SnAuYSeS$_{2}$ (Cmcm); r2SCAN; r2SCAN gap without the coupling 0.68 eV
Ce$_{2}$CsSe$_{6}$ (Immm); r2SCAN+rVV10; field gradient Vzz (Cs) -5.07 ×10²¹ V/m²; field gradient's asymmetry (Cs) 0.31; quadrupole coupling size (Cs) 0.420 MHz; highest NQR line (Cs) 0.089 MHz
Sr2Pd5Sb3 (Ibam); r2SCAN; states at Fermi level with spin-orbit coupling 0.58 per eV per atom
CoAgS$_{2}$ (R-3m); r2SCAN; r2SCAN gap without the coupling 0.63 eV